First-principles data

V₆MoFe in P4/mmm, Fe_{V}× (site 2 of 3), 32-atom supercell, elemental reference states by hybrid DFT (HSE06) (remark: doubtful: it includes the strain energy of another functional's geometry) => formation enthalpy 0.49 eV
ordered Sn₀.₅Si₀.₅O₂ in F4̄3m by DFT (PBEsol) (remark: doubtful) => hole effective mass m_h* harmonically averaged over directions 2.517 m_0
CaY₂Te₃(112̄0) surface in P3̄m1, film 8.7 angstroms in thickness by DFT (PBEsol) => surface energy σ 0.77 J m-2
ordered Hf₁.₅Ti₀.₅Pd(110) surface in P4mm, film 6.8 angstroms in thickness by DFT (r2SCAN) => DOS within ~0.2 eV of E_F 0.940 states/eV per atom
Ga₃Al₃N₄As₂ in P3m1 by SCAN+rVV10 => DOS within ~0.4 eV of E_F 0.096 states/eV per atom
Ag₃Cu₇(110) surface in P4/mmm, film 4.0 angstroms in thickness by hybrid DFT (HSE06) (remark: doubtful) => DOS within ~0.2 eV of E_F 0.232 states/eV per atom
KAsSeO6 in P312, (11-20) surface, 7.3 Å film by DFT (r2SCAN) => calculated smallest direct gap 2.706 eV
Y₃IrCuNiAl₃ in P6̄ by hybrid DFT (HSE06) (remark: doubtful: it includes the strain energy of another functional's geometry) => heat of formation -0.72 eV per atom
LaYAu8Ag4 in P4/mmm by PET-OMAD-S (machine-learned potential) => V/N 19.1 Å³/atom
FrGaP in Immm by DFT (PBEsol) => θ_D from elastic constants 159.8 K
AuCu3-type YbSn₃ by r²SCAN+D3(BJ) (remark: doubtful) => DOS within ~0.2 eV of E_F 0.241 states/eV per atom, mean Fermi speed 7.775 10⁵ m/s
tetragonal rutile VO₂ by DFT (r2SCAN) => unit cell dimension a 4.544 angstrom, lattice parameter c 2.837 angstrom, density ρ 4.702 g cm⁻³, average nearest-neighbor distance ⟨d_NN⟩ 1.913 angstrom, shortest interatomic distance d_min 1.913 angstrom; vs observed: a = 4.54 Å (rutile, X-ray diffraction), density = 4.65 g/cm³ (tetragonal, theoretical density)
c-Zr₃N₄, K_{Zr}, substituted fraction x = 1/12 by hybrid DFT (HSE06) (remark: doubtful: it includes the strain energy of another functional's geometry) => ΔE_sub 7.79 eV
Ti₃CAsN in P3̄m1, V_{Ti}× (next to 3 C), supercell of 48 atoms by HISS => DOS within ~0.4 eV of E_F 0.251 states/eV per atom
Hf₂BTe in R3̄m, V_{B}×, 28-atom supercell, elemental reference states by r²SCAN+SOC (remark: doubtful: it includes the strain energy of another functional's geometry) => formation enthalpy 2.62 eV
TiCoGe(100) surface in Pnma, film 9.2 angstroms in thickness by r²SCAN+rVV10 => DOS within ~0.2 eV of E_F 0.401 states/eV per atom
ZrTa₃Si₄C₈ in P1 by DFT (PBEsol) => V/N 11.9 Å³/atom
TaSe4 in P4/mcc, (110) surface, 16.7 Å film by GAM => DOS within ~0.2 eV of E_F 0.285 states/eV per atom
C14 TaCo₂ in P6₃/mmc, As_{Co} (site 2 of 2), substituted fraction x = 1/24 by DFT (r2SCAN) => unit cell dimension a 4.785 angstrom, lattice parameter c 7.803 angstrom, average distance from the impurity site to the 6 nearest atoms 2.423 angstrom, change in average atomic volume 0.228 %
AgCu₂MnSe₄ in I4̄2m, Pb_{Ag}, substituted fraction x = 1/4 by DFT (PBEsol) => ΔE_sub -0.68 eV
ZrTiCu₂Si₄ in P4mm, V_{Zr}×, supercell of 32 atoms by HSE12s => DOS within ~0.4 eV of E_F 0.323 states/eV per atom
GdRuSi(100) surface in P4/nmm, film 8.3 angstroms in thickness by DFT (r2SCAN) => work function 3.62 eV
ScSbNi₂O₆ in R3, Zn_{Ni} (site 2 of 2), substituted fraction x = 1/8 by DFT (r2SCAN) => ΔE_sub -0.81 eV
Pt₅Ag₄(110) surface in I4/mmm, film 12.0 angstroms in thickness by hybrid DFT (HSE06) => calculated electronic band gap 0.00 eV